DFT results

1. RhAl3S6 in No. 148, [0001] axis strained uniaxially by -0.8%: DFT (PBEsol) strain energy 0.322 meV/atom, uniaxial stress (tension positive) -0.741 GPa
2. CdZnSnSe4 in I-4, +2% biaxial strain in the (001) plane, other dimensions held: mBEEF strain energy 5.104 meV/atom, direction-averaged in-plane stress σ_ip (positive for tension) 1.463 GPa
3. SrO2 in No. 63, [100] axis strained uniaxially by -3%: GAM strain energy 1.116 meV/atom, uniaxial stress (tension positive) -0.489 GPa
4. GaAl3N4 in No. 156, [0001] axis strained uniaxially by -0.75%: DFT (PBEsol) strain energy 0.672 meV/atom, uniaxial stress (tension positive) -2.434 GPa
5. WMoS4 in No. 187, [11-20] axis strained uniaxially by -1%: PET-OMAD-S+D3(BJ) (machine-learned potential) strain energy 1.166 meV/atom, uniaxial stress (tension positive) -2.342 GPa
6. Ba2InO3Br in P4/nmm, -2% biaxial strain in the (001) plane: PBEsol+D3(BJ) strain energy 8.173 meV/atom, direction-averaged in-plane stress σ_ip (positive for tension) -3.435 GPa
7. LiSi2P3 in Imm2, +0.75% shear strain between [001] and [100]: rev-vdW-DF2 strain energy 0.150 meV/atom, shear stress component 0.333 GPa
8. FeAsTe in P21/c, -2% uniaxial strain along [010]: r2SCAN meta-GGA strain energy 6.472 meV/atom, uniaxial stress (tension positive) -5.899 GPa
9. MgGa2GeN4 in No. 121, -1.5% uniaxial deformation along [001], cell otherwise fixed: r2SCAN meta-GGA strain energy 1.971 meV/atom, uniaxial stress (tension positive) -3.661 GPa
10. Al5AsSb4 in No. 160, biaxial ε_∥ = -1.6%, (0001) plane: DFT (PBEsol) strain energy 5.585 meV/atom, direction-averaged in-plane stress σ_ip (positive for tension) -2.005 GPa
11. SnSiGe2 in No. 115, biaxially strained by -2.25% in the (001) plane, cell otherwise fixed: SCAN strain energy 13.37 meV/atom, direction-averaged in-plane stress σ_ip (positive for tension) -3.991 GPa
12. LaTaO4 in No. 36, biaxially strained by +3% in the (100) plane, cell otherwise fixed: r²SCAN+SOC strain energy 19.74 meV/atom, direction-averaged in-plane stress σ_ip (positive for tension) 7.144 GPa
13. stannite Cu2ZnGeS4 in No. 121, +2.4% uniaxial deformation along [001], cell otherwise fixed: r2SCAN meta-GGA strain energy 3.661 meV/atom, uniaxial stress (tension positive) 2.606 GPa
14. Mg2Al2Te4Se in No. 164, [1-100] axis strained uniaxially by +1%: rVV10 strain energy 0.500 meV/atom, uniaxial stress (tension positive) 0.545 GPa
15. Sc6AlN7 in No. 71, biaxial ε_∥ = -0.8%, (001) plane: r2SCAN meta-GGA strain energy 2.248 meV/atom, direction-averaged in-plane stress σ_ip (positive for tension) -4.160 GPa
16. Al2AsSb in No. 160, [0001] axis strained uniaxially by +3%: DFT (PBEsol) strain energy 7.573 meV/atom, uniaxial stress (tension positive) 3.141 GPa
17. In3Al2P3As2 in Imm2, +2% biaxial strain in the (001) plane: DFT (PBEsol) strain energy 5.481 meV/atom, direction-averaged in-plane stress σ_ip (positive for tension) 1.774 GPa
18. scheelite-type BaMoO4, biaxially strained by +1.5% in the (001) plane, cell otherwise fixed: vdW-DF3-opt1 strain energy 3.228 meV/atom, direction-averaged in-plane stress σ_ip (positive for tension) 2.228 GPa
19. Pt2B in P63/mmc, +2.25% biaxial strain in the (0001) plane: HSE06 hybrid DFT (remark: doubtful) strain energy 12.46 meV/atom
20. ilmenite-type LiNbO3 in No. 148, biaxial ε_∥ = +0.5%, (0001) plane: PET-OMat-S (machine-learned potential) strain energy 0.486 meV/atom, direction-averaged in-plane stress σ_ip (positive for tension) 1.368 GPa
21. Sr2CaPbTe4 in No. 10, +1.5% uniaxial deformation along [001], cell otherwise fixed: r2SCAN meta-GGA strain energy 1.646 meV/atom, uniaxial stress (tension positive) 0.968 GPa
22. RbCl2F in No. 123, [100] axis strained uniaxially by -0.5%: DFT (PBEsol) strain energy 0.050 meV/atom, uniaxial stress (tension positive) -0.120 GPa
23. W4S3Se5 in P3m1, +2.4% biaxial strain in the (0001) plane, other dimensions held: rVV10 strain energy 16.38 meV/atom, direction-averaged in-plane stress σ_ip (positive for tension) 5.128 GPa
24. stibnite Sb2S3, +2% uniaxial deformation along [001], cell otherwise fixed: rVV10 strain energy 1.430 meV/atom, uniaxial stress (tension positive) 0.854 GPa